First-principles data

Q: What does RPBE//rev-vdW-DF2 give for incoming C atom adsorbed on Ru(0001) with 5.9 CO per nm² already on the surface (1.02 nm² cell) (remark: the same calculation in rev-vdW-DF2 missed its lab check on clean surfaces)?
A: The formation energy (against CH4(g) and H2(g)) is 1.66 eV and the change in adsorption energy from the clean surface (positive if weaker) is 0.21 eV.